We ran r2SCAN+U on tetragonal chromium oxide (Cr$_{3}$O$_{4}$) (I4$_{1}$/amd) and found that its bulk modulus B is 171 GPa.

We ran DFT-r2SCAN on hexagonal scandium fluoride (ScF$_{3}$) (P6/mmm) and found that its theoretical density is 2.37 g cm⁻³, its E$_{compound}$ − E$_{competing}$ phases is 9 meV/atom and its energy of cohesion is 5.91 eV per atom. Measurements on ScF3 (Pm-3m) find a density of 2.53 g/cm³ (293 K) and a cohesive energy of 5.86 eV per atom (heats of formation).